PBE+D3(BJ) gives a vanadium substitutional on Mo (next to 6 Se) in Mo2S3Se5W2 [P3m1] (1 in 6) (remark: doubtful: the moment doesn't fit the electron count, so bands are partly filled on this k-mesh) a cell spin magnetic moment of 0.597 μ_B and a maximum local spin moment of 0.243 μ_B. DFT-PBEsol gives a neutral Ti vacancy (VTi) in Co4NbTi [F-43m] (24-atom cell) (remark: doubtful) a cell spin magnetic moment of 2.379 μ_B and a maximum local spin moment of 0.407 μ_B. DFT-PBEsol gives a neutral As interstitial in Ca2AsH [P4/mmm] (32-atom cell) (remark: doubtful: the moment doesn't fit the electron count, so bands are partly filled on this k-mesh) a cell spin magnetic moment of 0.609 μ_B and a maximum local spin moment of 0.094 μ_B. r2SCAN+rVV10 gives an Al substitutional on Zn (AlZn) in schafarzikite-type O4Sb2Zn (1 in 4) (remark: doubtful) a cell spin magnetic moment of 0.278 μ_B and a maximum local spin moment of 0.006 μ_B. DFT-r2SCAN predicts that a Cd substitutional on Bi (CdBi) in mullite-type Al4Bi2O9 (1 in 4) has a cell spin magnetic moment of 1 μ_B and a maximum local spin moment of 0.171 μ_B. DFT-PBEsol predicts that a Zr substitutional on Lu (ZrLu) in LuO3Y [P3m1] (under +1% of biaxial strain in the (0001) plane, 1 in 6) (remark: doubtful) has a cell spin magnetic moment of 0.751 μ_B and a maximum local spin moment of 0.299 μ_B. LAK gives In substituting for Mg in MgB2TiO6 [R-3] (1 in 4) a cell spin magnetic moment of 1 μ_B and a maximum local spin moment of 0.303 μ_B. revPBE gives a W substitutional on Nb (WNb) in Li2NbO6Ta [R-3] (1 in 4) (remark: doubtful) a cell spin magnetic moment of 0.001 μ_B and a maximum local spin moment of 0.000 μ_B.